Task: estimate the r²SCAN result for the (011) facet of SnGeO4 [P21/c].
Answer: VBM depth below vacuum 7.93 eV

Q: What does r²SCAN give for the (110) facet of KSrBiHfO6 [F-43m]?
A: The VBM depth below vacuum is 6.57 eV.

Task: estimate the r²SCAN result for Ti4NbIn3 [I4/mmm].
Answer: ΔE_f -0.23 eV atom⁻¹

Task: estimate the r²SCAN result for Sc6Mg2C [Fm-3m] (remark: the magnetic order is undecided).
Answer: magnetization M 0.06 μB/atom

Q: What does DFT-LDA give for beta-Mn-type Mo3Al2C?
A: The magnetization M is 0.00 μB/atom.

Q: What does r²SCAN give for the (31-1) surface of Sr2RuTaO6 [C2/m]?
A: The surface formation energy is 1.42 J m-2.

Task: estimate the r²SCAN result for Tb4Pt3Cu [Pm] (remark: 4f levels left out).
Answer: computed band-gap energy 0.00 eV

Task: estimate the r²SCAN result for Ti6ZnGa [Pm-3] (remark: the magnetic order is undecided).
Answer: largest atomic magnetic moment 0.36 μ_B, magnetization 0.00 T, absolute value of the spin polarization at E_F 0.00 % and FM stabilisation energy against the most favourable competing order -3 meV per magnetic atom

Q: What does r²SCAN give for Zr2Pt [I4/mcm]?
A: The V/N is 20.3 A^3/atom.

Q: What does r²SCANh give for LaSc7In24S48 [R3]?
A: The magnetization M is 0.00 μB/atom.

Q: What does r²SCAN give for interstitial Cl in GdYO2 [P63/mmc]?
A: The binding energy of a single interstitial Cl atom is 1.18 eV, the relaxation volume of one Cl interstitial is 11.6 Å^3 and the change in total cell magnetisation on addition of one chlorine atom is 0.99 μ_B.

Q: What does r²SCAN give for TlY4N3 [P63/mmc]?
A: The V/N is 17.9 A^3/atom.